Simulation summary

According to HSE06 on r2SCAN geometries, an O atom (bonded to 1 In and 2 Ga at 1.83 to 2.07 Å) in non-crystalline InGaZnO$_4$ formed by cooling at 270 kelvin per picosecond (defect-free, quenched sample 5) (remark: such values missed their lab check; a learned potential made the glass) has a quadrupole coupling C_Q of ¹⁷O of 4.73 MHz.
At the rev-vdW-DF2 level, the reaction RuH(PF3)2* → Ru(PF3)2* + H* on Ru(0001) (remark: this method puts whole depositions too far uphill; a bond is so stretched that an adsorbate may be little more than its pieces; a ligand is bound by another atom than usual) shows a reaction energy (each species adsorbed separately) of -0.08 eV.
At the r2SCAN+rVV10 level, a freestanding HfO$_2$ membrane with (111) faces and 10 cation layers, derived from the monoclinic P21/c polymorph (bare) (remark: this method missed its lab check) shows a change from the bulk in the spacing between cation layers 1 and 2 (counted from the surface, mean of both faces) of -0.2 %, a change from the bulk in the spacing between cation layers 2 and 3 (counted from the surface, mean of both faces) of 0.1 %, a change from the bulk in the spacing between cation layers 3 and 4 (counted from the surface, mean of both faces) of 0.1 %, a change from the bulk in the spacing between cation layers 4 and 5 (counted from the surface, mean of both faces) of 0.0 % and a change from the bulk in the spacing between cation layers 5 and 6 (counted from the surface, mean of both faces) of 0.0 %.
According to rev-vdW-DF2, an adlayer of NiCp on Ni-terminated δ-Ni2Si(100) (axes b < a < c) (1.05 nm² cell) (remark: not checked against measurements) has a mean formation energy per adsorbate (1.0 per nm², against Ni(s), CH4(g) and H2(g)) of 4.21 eV, a mean formation energy per adsorbate (1.9 per nm², against Ni(s), CH4(g) and H2(g)) of 4.23 eV and a mean formation energy per adsorbate (3.8 per nm², against Ni(s), CH4(g) and H2(g)) of 4.98 eV.
According to HSE06, interstitial H in amorphous In-Zn oxide (In:Zn = 1:1) (mean over sites) (remark: a learned potential made the glass; not checked against measurements; leaves out levels buried in the valence band, so may be too shallow; some of its traps are shallow in r2SCAN, and may ionise in a larger cell) has a filled Kohn-Sham defect level relative to the conduction band minimum (charge -1, as a hydroxyl beside two trapped electrons) of -0.55 eV.
At the PBEsol level, the band of the Si-O stretch of O bonded to Hf and Si (mixed with the motion of the slab's own bonds; one mode per cell) at the reacting site before the step O-H* + O-HfCl3* → (O)2HfCl2* + HCl (earlier: HfCl4 binds at O-H and loses Cl as HCl) on OH-terminated amorphous SiO$_2$ (4.1 OH nm⁻²) (1.5 nm² cell) (remark: not checked against measurements; one small patch, and a learned potential made the glass) shows an infrared intensity (per cell, field normal to the surface) of 300 km/mol.
At the r2SCAN on HSE06 geometries level, a carbon dopant on a silicon site in beta-silicon nitride in P6$_3$/m (charge -1, spin 1/2, about C1 symmetry, nucleus: Si with 4 N at 1.72 to 1.75 Å, 2.72 Å from the atom with the most spin) (remark: this charge is never the stable one; the isotropic part lacks core polarization) shows an isotropic ²⁹Si hyperfine coupling a of -49.6 MHz and an axial ²⁹Si hyperfine coupling b (A∥ = a + 2b) of -2.38 MHz.
At the ωB97M-V//ωB97X-D3(BJ) level, neutral loss of C$_2$H$_4$ on electron ionization of gaseous ZrCl$_4$(C$_2$H$_4$) (products: ZrCl$_4$⁺ + C$_2$H$_4$ + 2 e⁻) (remark: not checked against measurements) shows a thermochemical threshold energy at 0 K of 11.51 eV.
At the HSE06 on r2SCAN geometries level, B on Si's site at the Si core of the basal 90° Shockley partial in SiC in P63mc (4H polytype, Burgers vector 1/3⟨1-100⟩, line along ⟨11-20⟩, glide plane (0001), core structure: glide set, with the double-period reconstruction, one defect per 12.3 Å of line) (remark: not checked against measurements) shows a most stable charge state (at the core, Fermi level at mid-gap) of 1 e, a most stable charge state (in the bulk, Fermi level at mid-gap) of -1 e, a transition level above the bulk valence band (+1/-1, at the core) of 1.76 eV and a transition level above the bulk valence band (0/-1, in the bulk) of 0.15 eV.
At the HSE06 level, a fluorine dopant on an arsenic site in gallium(III) arsenide (remark: spin-orbit coupling matters here, and is left out) shows a transition level above valence band (+2/0) of 0.54 eV and a transition level below conduction band (+2/0) of 0.81 eV.
At the r2SCAN level, interstitial B at the coincidence interface of tetragonal MoSi2(110) with Si-terminated 3C-SiC(111) (most stable site, one solute atom per 0.71 nm², matched at 4:9 surface cells, rotated by 0.1°, SiC strained by -2% and -2.3%) (remark: an idealized interface, with no sites tried inside the SiC) shows a shortest B-Si distance from the solute of 2.01 Å, a shortest B-Mo distance from the solute of 2.37 Å and a Voronoi volume of the B solute of 9.0 Å³.
At the optB88-vdW//rev-vdW-DF2 level, the reaction Rh(CH3NC(CH2)NCH3)(CO)2* → Rh(CO)2* + CH3NC(CH2)NCH3* on Si-terminated MnP-type RhSi(011) (axes b < a < c) (remark: this method puts whole depositions too far uphill) shows a reaction energy (each species adsorbed separately) of -0.18 eV.
According to RPBE, an ordered alloy with Ge on 1 of 32 Si sites in Si in Fd-3m (neutral Si31Ge cell of symmetry I-43m, in shear on (111) along [11-2], other stresses relaxed) (remark: not checked against measurements; earlier instabilities weren't tested) has an ideal shear strength (first peak of the true stress) of 7.70 GPa, an engineering shear strain at the peak stress of 31.5 % and a change in the ideal shear strength from the pure host's of -1.3 %.
At the HSE06 level, an interstitial hydrogen atom in trigonal tellurium shows a distance from the H atom to its nearest neighbour, Te (charge +1) of 1.68 Å, a distance from the H atom to its nearest neighbour, Te (charge 0) of 1.89 Å and a distance from the H atom to its nearest neighbour, Te (charge -1) of 1.89 Å.
At the ωB97M-V//r2SCAN+rVV10 level, the reaction [C4H12NSi]* + Hf(NMe2)4 → NMe2* + [C4H12NSi]Hf(NMe2)3* (Hf(NMe2)4 = tetrakis(dimethylamido)hafnium) at a full inhibitor layer of (dimethylamino)trimethylsilane (bound by SiMe3(NMe2) → SiC4H12N* + CH3*; 0.9 per nm²) on bare amorphous Al2O3 (1.11 nm² cell) (remark: not checked against measurements; one patch of a glass that a learned potential made) shows a reaction energy (from the separated reactants to the adsorbed products) of -1.32 eV.
According to ωB97X-D3(BJ), gaseous ReI4⁻ (quintet, anion of: rhenium tetraiodide) has a zero-point energy of 0.065 eV, a lowest harmonic wavenumber of 22 cm-1 and a highest harmonic wavenumber of 217 cm-1.
At the HSE06 on r2SCAN geometries level, an O atom (bonded to 3 In; to 3 In and 1 Zn without the defect; 3.50 Å from the defect) at interstitial H (charge -1; as a hydroxyl; nearest metals In at 2.3 Å, Zn at 2.4 Å, In at 2.6 Å, In at 2.7 Å and In at 3.4 Å) in amorphous In-Ga-Zn-O (In:Ga:Zn = 4:1:1) (remark: such values missed their lab check; a learned potential made the glass; it may ionize in a larger cell; metals trap two of the electrons, and in HSE06 such forms are almost never as stable as charge +1; includes a lasting rearrangement of the glass) shows a quadrupole coupling C_Q of ¹⁷O of 4.83 MHz.
At the ωB97M-V//ωB97X-D3(BJ) level, the gas-phase dissociative electron attachment e⁻ + Ir(EtCp)(C2H4)2 → Ir(C2H4)2⁻ + EtCp (remark: not checked against measurements) shows a thermochemical threshold energy at 0 K of 3.11 eV.
At the HSE06 on r2SCAN geometries level, an H atom (neighbours In at 1.72 Å (which has 4 O); nearest O at 2.57 and 2.69 Å; H at 2.10 Å) at an O vacancy holding two H (charge +2; as one H on metal and a hydroxyl; the missing O was bonded to 2 In and 2 Zn; nearest metals In at 2.0 Å, Zn at 2.5 Å, In at 2.8 Å, Zn at 3.1 Å and Zn at 3.5 Å) in amorphous In-Ga-Zn-O (In:Ga:Zn = 1:1:2) (remark: such values missed their lab check, which had only other elements; a learned potential made the glass) shows a quadrupole coupling C_Q of ²H of 0.066 MHz and a field-gradient asymmetry η of 0.02.
According to ωB97M-V/SMD//B3LYP-D4, the hydrolysis of Si(NHSiH$_3$)(OSiH$_3$)(OH)-NHSiH$_3$ (a SiON cluster model) at the Si-N bond by liquid water (3 further explicit waters, in pure water, associative path) (remark: this method missed its lab check; ωB97M-V's Si-N barriers are far below those from measured etch rates) has a gas-phase electronic part of the Gibbs energy barrier at 25 °C of 19.0 kJ/mol, a continuum solvation part of the Gibbs energy barrier at 25 °C of -6.4 kJ/mol, a zero-point part of the Gibbs energy barrier at 25 °C of 16.9 kJ/mol, a thermal enthalpy part of the Gibbs energy barrier at 25 °C of -8.5 kJ/mol and an entropic (-TΔS) part of the Gibbs energy barrier at 25 °C of 65.7 kJ/mol.
According to PBE0-D3(BJ)//ωB97X-D3(BJ), the gas-phase reaction Al(CH3)3 + Si(OH)(NH2)3 → Al(OSi(NH2)3)(CH3)2 + CH4 (second reactant: a molecular model of a silanol on nitride; surface modeled: silicon nitride) (remark: not checked against measurements; the new group bends back onto the metal, which a surface may not allow) has a reaction enthalpy at 298 K of -206.8 kJ/mol.
At the ωB97M-V/SMD//B3LYP-D4 level, the first transition state in the aqueous cleavage of the Si-O bond of Si(OH)3-OSiH3 (a cluster model of SiO2) by HF2⁻ with NH4⁺ (3 further explicit waters, etchant at 1 mol/L, its parts already together, associative path; at this point: Si-F forms) shows a Si-O Wiberg bond order (bond to the leaving group) of 0.62, an intrinsic atomic orbital charge on the central Si of 1.90 e, an intrinsic atomic orbital charge on the leaving O of -1.02 e and a Si-F Wiberg bond order (forming bond) of 0.22.
According to ωB97M-V/SMD//B3LYP-D4, Si-O scission by HF with HCl (aqueous, SiO$_2$ modeled as the cluster Si(OH)F$_2$-OSiH$_3$) (3 further explicit waters, etchant at 1 mol/L, its parts already together, associative path) (remark: this method missed its lab check) has an electronic energy of the reactant complex relative to the separated reactants of -43.9 kJ/mol, an electronic energy of the first transition state relative to the separated reactants (Si-F forms and H transfer) of -25.3 kJ/mol, an electronic energy of the intermediate relative to the separated reactants (adduct) of -60.1 kJ/mol, an electronic energy of the second transition state relative to the separated reactants (Si-O breaks and H transfer) of -24.8 kJ/mol and an electronic energy of the product complex relative to the separated reactants of -48.0 kJ/mol.
At the r2SCAN+rVV10//rev-vdW-DF2 level, the reaction MoCp2* → Mo(Cp)* + (Cp)* on Mo(321) (remark: the same calculation in rev-vdW-DF2 missed its lab check; the barrier may be too low, as DFT didn't follow the whole path) shows an activation barrier from the adsorbed reactant of 0.29 eV.
According to ωB97X-D3(BJ), gaseous SnCl3(OiPr) (name: trichloro(isopropoxo)tin) has a zero-point energy of 2.794 eV.
At the scalar-relativistic ωB97M-V level, the isolated neutral Zn–Tl diatomic system (lowest electronic state found, head-on collision, by centre-of-mass energy) (remark: not checked against measurements) shows a distance of closest approach (at 300 eV) of 0.916 Å, a distance of closest approach (at 1000 eV) of 0.675 Å and a distance of closest approach (at 3000 eV) of 0.4975 Å.
According to scalar-relativistic r2SCAN, the isolated neutral Cl–Rb diatomic system (lowest electronic state found, the interaction energy over the bare nuclei's repulsion) (remark: not checked against measurements) has a screening function (1.1 Å apart) of 0.0105, a screening function (1.2 Å apart) of 0.00771, a screening function (1.3 Å apart) of 0.00575, a screening function (1.4 Å apart) of 0.00434, a screening function (1.5 Å apart) of 0.00327 and a screening function (1.6 Å apart) of 0.00234.
According to HSE06 on r2SCAN geometries, a Zn atom (neighbours O at 1.98, 2.01, 2.06 and 2.11 Å; nearest metal In at 2.97 Å; 2.02 Å from the defect) at an O vacancy (charge +1; the missing O was bonded to 2 Ga and 1 Zn; nearest metals Ga at 1.7 Å, Zn at 2.0 Å, Ga at 2.3 Å, Zn at 3.0 Å and In at 3.1 Å) in amorphous In-Ga-Zn-O (In:Ga:Zn = 2:1:2) (remark: a learned potential made the glass; it may ionize in a larger cell; this form is never the stable one in HSE06) has a net s spin on the atom (in its PAW sphere) of 0.007 electrons, a net p spin on the atom (in its PAW sphere) of 0.011 electrons and a net d spin on the atom (in its PAW sphere) of 0.009 electrons.
At the a mean-field microkinetic model on RPBE//rev-vdW-DF2 (worse than guessing on published processes) level, the Rh(η4-C4H6)Cp/purge/O$_2$/purge/NH$_3$/purge sequence for thermal ALD of Rh on Rh(111) (doses: 10 Pa for 2 s then 100 Pa for 10 s then 100 Pa for 10 s, with 5 s purges) (remark: this model missed its lab check; the precursor already loosens a ligand as it lands; the model has no sink for the precursor's carbon, so any that stays limits growth; no growth of Rh, with solid C favoured; that may be false, as this functional puts deposition too far uphill; not yet steady) shows a net Rh growth per cycle (100 °C) of 0.00 atoms/nm².
According to RPBE//rev-vdW-DF2, cyclo[CCCHCHCHCH]* on Si-terminated TiSi(210) (b < c < a setting) (remark: the same calculation in rev-vdW-DF2 missed its lab check) has a formation energy (against CH4(g) and H2(g)) of 8.41 eV.
According to CCSD(T)//ωB97X-D3(BJ), gaseous AlFCl2 (name: dichlorofluoroaluminium) (remark: not checked against measurements) has a vertical electron affinity of 0.13 eV, an adiabatic electron affinity of 1.21 eV and an anion vertical detachment energy of 2.49 eV.
According to harmonic transition-state theory on optB88-vdW//rev-vdW-DF2, the SiClF* → SiCl* + F* step on the Si-terminated IrSi(011) slab (axes b < a < c) (remark: the same calculation in rev-vdW-DF2 missed its lab check on barriers) has a log10 of the forward rate constant in s⁻¹ (200 °C) of 8.3, a log10 of the forward rate constant in s⁻¹ (300 °C) of 9.1, a log10 of the forward rate constant in s⁻¹ (400 °C) of 9.6 and a log10 of the backward rate constant in s⁻¹ (300 °C, per site at unit coverages) of 9.7.